DFT results

Pca2_1 HfO₂ (001) slab in vacuum (6 cation layers), polar axis c, 1×2 cell, with 2 × (OH⁻ added on the positive face and H⁺ added on the negative face), doped with 2 Al for Hf and 1 O vacancy per 52 Å² cell, dopants in the middle layers by PBEsol on r2SCAN+rVV10 geometries (remark: not checked against measurements; the doped film is only metastable; sensitive to the arrangement of H; its sign can depend on which middle layer the dopants took) → doping-induced change in the vacuum level difference (positive polar surface minus negative polar surface) -0.37 eV